## CdZn₅S₆ (space group Cm, No. 8), neutral V_Zn (site 4 of 5), 24-atom supercell, referenced to the pure elements
DFT-r2SCAN results
defect formation energy: 4.54 eV

## Ca₂Ir₂GaSi (space group P4mm, No. 99), neutral Si_Ga, 24-atom supercell, referenced to the pure elements
DFT-HSE06 results
remark: doubtful: it includes the strain energy of another functional's geometry
defect formation energy: -0.53 eV

## Ta2W3Mo2 (space group C2/m), neutral W vacancy (next to 2 Mo, 4 Ta and 2 W), 28-atom cell, from the pure elements
DFT-HSE06 results
remark: doubtful: it includes the strain energy of another functional's geometry
defect formation energy: 4.09 eV

## MgZn₃SeTe₃ (space group Cm, No. 8), neutral Mg_Zn (next to 1 Se and 3 Te), 32-atom supercell, referenced to the pure elements
PET-OMat-S+D3(BJ) (machine-learned potential) results
defect formation energy: -0.87 eV